compound, space group, functional, remark, result
TaW2, Fmmm, GGA-PBEsol, without LO-TO splitting, maximum zone-center phonon frequency (no LO-TO splitting) 196 cm⁻¹
LiBiHf2O6, "P4/mmm, tetragonal", HSE, -, computed band gap 3.14 eV